Simulation summary

Compound, Symmetry, Case, Method, Remark, Ionization potential [eV]
YIn3N4, Cm, (010) surface, r²SCAN, -, 4.62
AgCdInS₃, Cc, (010) slab, r2SCAN+rVV10, -, 5.97
AlPS4, P-42c, (001) surface, r2SCAN+rVV10, -, 6.49
Mg₂Mn₃O₈, P6₃mc, (10-10) slab, r2SCAN+U, -, 6.68
NdO₃Sc, Pnma, (121) slab, r2SCAN+U, 4f levels left out, 6.20
MnNiO₆Sc₂, P2₁/c, (111) slab, r2SCAN+U, -, 6.34
C₁₄H₁₂N₄S₂F₂, P-1, (010) slab, r2SCAN+rVV10, -, 5.55
BaBi₆O₂₀V₄, P-1, (001) slab, r²SCAN, -, 6.09